DFT results

compound; space group; system; theory; remark; result; expt.
substitutional In on the Sn site in a freestanding puckered SnSe monolayer; -; -; r2SCAN+rVV10; "one charge is never the lowest in HSE06 (negative U); such values missed their lab check"; "transition level ε(0/+1) measured from the VBM 0.48 eV; transition level ε(0/+1) measured down from the CBM 0.91 eV; ε(+1/0) − E_vac -4.17 eV; transition level ε(-1/0) measured from the VBM 0.53 eV; transition level ε(-1/0) measured down from the CBM 0.86 eV; ε(0/-1) − E_vac -4.12 eV"; -
beta-silicon nitride; -; H-O pair (H_i–O_i), spin-polarized, total moment 1 μB at charge state -2 and 0 μB at charge state -3, not the lowest-energy structure but a metastable one at charge state -3; DFT-r2SCAN; "one charge is never the lowest (negative U); the pair isn't bound at some charges; one charge would lose its carrier to a band; this method missed its lab check"; "transition level ε(-3/-2) measured from the VBM 5.08 eV; transition level ε(-3/-2) measured down from the CBM -0.09 eV"; -
Li atom inserted into amorphous Al2SiO5; -; average of the lowest-energy sites of the cells; DFT-r2SCAN; "not checked against measurements; a learned potential made the glass; charge or spin leaves the guest in some cells"; transition level ε(0/+1) measured from the VBM 4.34 eV; -
an adatom of Sn on free-standing monolayer 1T-SnSe2; -; -; r2SCAN+rVV10 with spin–orbit coupling; "depends on the cell's size; a carrier spreads over the cell; such values missed their lab check"; "transition level ε(+1/+2) measured from the VBM 0.12 eV; transition level ε(+1/+2) measured down from the CBM 0.95 eV; ε(+2/+1) − E_vac -6.17 eV; transition level ε(0/+1) measured from the VBM 0.62 eV; transition level ε(0/+1) measured down from the CBM 0.45 eV; ε(+1/0) − E_vac -5.67 eV"; -
an adatom of Cl on free-standing monolayer 1T-HfSe2; -; -; rev-vdW-DF2; such values missed their lab check; "transition level ε(-1/+1) measured from the VBM -0.12 eV; transition level ε(-1/+1) measured down from the CBM 0.69 eV; ε(+1/-1) − E_vac -5.81 eV"; -
tetragonal rutile tin dioxide; -; N incorporated on the O sublattice (N_O); G₀W₀@r2SCAN + r2SCAN relaxation energies; "the host's gap may be too narrow; the carriers probably lie mostly on the host's atoms; not converged with the cell's size; not checked against measurements"; transition level ε(-1/0) measured from the VBM 2.88 eV; -
diamond-cubic Ge; Fd-3m; Au on Ge's site; DFT-HSE06; "an unsure finite-size correction; spin-orbit coupling matters here, and is left out; less sure for a partly filled d or f shell; a charge may not be stable; this method missed its lab check"; "transition level ε(0/+1) measured from the VBM 0.08 eV; transition level ε(0/+1) measured down from the CBM 0.68 eV"; Ge (Fd-3m): defect level above the valence band 0.041 eV (for Au, donor level), defect level below the conduction band 0.62 eV (for Au, 300 K, donor)
2H-molybdenum disulfide; -; Gd incorporated on the Mo sublattice (Gd_Mo); G₀W₀@r2SCAN + r2SCAN+rVV10 relaxation energies; "a charge may not be stable; a doubtful quasiparticle; not converged with the cell's size; not checked against measurements; 4f levels left out"; transition level ε(-3/-2) measured from the VBM 1.46 eV; -
wurtzite cadmium selenide; #186; Cu interstitial (Cu_i); r2SCAN+rVV10 with HSE06 band edges + a hydrogenic model with r2SCAN's band mass; "a lower state may be missing; spin-orbit coupling matters here, and is left out; less sure for a partly filled d or f shell"; "transition level ε(0/+1) measured from the VBM 1.57 eV; transition level ε(0/+1) measured down from the CBM 0.02 eV"; -
ZnO (zinc oxide); -; Mo incorporated on the Zn sublattice (Mo_Zn); DFT-HSE06; "less sure for a partly filled d or f shell; the host's gap may be too narrow"; "transition level ε(+3/+4) measured from the VBM 0.31 eV; transition level ε(+3/+4) measured down from the CBM 2.23 eV; transition level ε(+2/+3) measured from the VBM 1.25 eV; transition level ε(+2/+3) measured down from the CBM 1.30 eV"; -
AlN (aluminum nitride); -; Zn incorporated on the Al sublattice (Zn_Al), M_tot = 1 μ_B at q = 0, M_tot = 0 μ_B at q = -1; DFT-HSE06; -; "transition level ε(-1/0) measured from the VBM 0.89 eV; transition level ε(-1/0) measured down from the CBM 4.70 eV"; AlN (wurtzite, P63mc): defect level above the valence band 740 meV (film, for Zn, acceptor, photoluminescence)
Co_W+V_S defect complex in free-standing 2H-WS2 single layer; -; -; dielectric-dependent range-separated hybrid r2SCAN; such values missed their lab check; "transition level ε(-2/-1) measured from the VBM 3.10 eV; transition level ε(-2/-1) measured down from the CBM -0.17 eV; ε(-1/-2) − E_vac -3.33 eV"; -
InP (indium phosphide); -; Au incorporated on the In sublattice (Au_In), M_tot = 3 μ_B at q = +1, M_tot = 2 μ_B at q = 0; DFT-HSE06; the spin is unsure; "transition level ε(0/+1) measured from the VBM 0.05 eV; transition level ε(0/+1) measured down from the CBM 1.30 eV"; InP (F-43m): defect level below the conduction band 0.55 eV (for Au, donor, substitutional, DLTS), defect level below the conduction band 0.55 eV (for Au, donor, isolated substitutional, DLTS)
B-tantalum pentoxide; -; K interstitial (K_i); r2SCAN with HSE06 band edges; "a lower state may be missing; may be too deep; the host's gap is unsure; the carriers probably lie mostly on the host's atoms; only probably shallow"; "transition level ε(0/+1) measured from the VBM 4.71 eV; transition level ε(0/+1) measured down from the CBM 0.04 eV"; -
CaF2; Fm-3m; Zr on Ca's site; DFT-HSE06; "less sure for a partly filled d or f shell; the host's gap may be too narrow"; "transition level ε(+1/+2) measured from the VBM 6.21 eV; transition level ε(+1/+2) measured down from the CBM 3.23 eV; transition level ε(0/+1) measured from the VBM 7.61 eV; transition level ε(0/+1) measured down from the CBM 1.83 eV"; -
alpha-aluminum fluoride; -; Na interstitial (Na_i); DD-RSH-CAM; "a lower state may be missing; the host's gap may be too wide; this method missed its lab check"; "transition level ε(0/+1) measured from the VBM 14.87 eV; transition level ε(0/+1) measured down from the CBM 0.64 eV"; -
cubic yttrium oxide; #206; Sn incorporated on the Y sublattice (Sn_Y), 8a site, CN = 6 (O), d_avg = 2.28 Å; G₀W₀@r2SCAN + r2SCAN relaxation energies; "a charge may not be stable; the carriers may be the host's own; the host's gap may be too narrow; not converged with the cell's size; not checked against measurements"; transition level ε(-3/-2) measured from the VBM 5.79 eV; -
S interstitial embedded within the layer of free-standing single-layer Janus 2H-MoSSe; -; -; DFT-HSE06; "the same atoms are lower as another defect; such values missed their lab check"; "transition level ε(+1/+2) measured from the VBM -0.11 eV; transition level ε(+1/+2) measured down from the CBM 2.21 eV; ε(+2/+1) − E_vac -6.17 eV; transition level ε(0/+1) measured from the VBM 0.57 eV; transition level ε(0/+1) measured down from the CBM 1.54 eV; ε(+1/0) − E_vac -5.50 eV"; -
monoclinic hafnium oxide; #14; Cu incorporated on the Hf sublattice (Cu_Hf), M_tot = 1 μ_B at q = -2, M_tot = 0 μ_B at q = -3; DFT-r2SCAN; this method missed its lab check; "transition level ε(-3/-2) measured from the VBM 3.50 eV; transition level ε(-3/-2) measured down from the CBM 1.09 eV"; -
Au-adatom defect on free-standing monolayer PdSe2 in the pentagonal phase; -; -; r2SCAN+rVV10; such values missed their lab check; "transition level ε(0/+1) measured from the VBM -0.13 eV; transition level ε(0/+1) measured down from the CBM 1.74 eV; ε(+1/0) − E_vac -5.74 eV; transition level ε(-1/0) measured from the VBM 1.04 eV; transition level ε(-1/0) measured down from the CBM 0.57 eV; ε(0/-1) − E_vac -4.58 eV"; -
Cr substitutional at the Zr site of freestanding single-layer 1T-ZrSe2; -; -; r2SCAN+rVV10 with spin–orbit coupling; "a shallow level, mostly set by the cell's size; depends on the cell's size; such values missed their lab check"; "transition level ε(-1/0) measured from the VBM 0.15 eV; transition level ε(-1/0) measured down from the CBM 0.54 eV; ε(0/-1) − E_vac -5.68 eV"; -
rutile magnesium fluoride; -; Mo incorporated on the Mg sublattice (Mo_Mg); DD-RSH-CAM; "less sure for a partly filled d or f shell; the host's gap may be too wide"; "transition level ε(+1/+2) measured from the VBM 5.40 eV; transition level ε(+1/+2) measured down from the CBM 8.80 eV; transition level ε(0/+1) measured from the VBM 10.46 eV; transition level ε(0/+1) measured down from the CBM 3.75 eV; transition level ε(-2/0) measured from the VBM 12.95 eV; transition level ε(-2/0) measured down from the CBM 1.26 eV"; -
GaN (gallium nitride); -; B-vacancy pair (B_Ga–V_Ga), M_tot = 2 μ_B at q = -1, M_tot = 1 μ_B at q = -2; DFT-r2SCAN; this method missed its lab check; "transition level ε(-2/-1) measured from the VBM 1.36 eV; transition level ε(-2/-1) measured down from the CBM 1.00 eV"; -
orthorhombic Si2ON2 (disilicon dinitride oxide); #36; Pd interstitial (Pd_i); r2SCAN with HSE06 band edges; "a lower state may be missing; less sure for a partly filled d or f shell; the host's gap may be too narrow"; "transition level ε(0/+1) measured from the VBM 2.55 eV; transition level ε(0/+1) measured down from the CBM 4.07 eV; transition level ε(-2/0) measured from the VBM 5.27 eV; transition level ε(-2/0) measured down from the CBM 1.35 eV"; -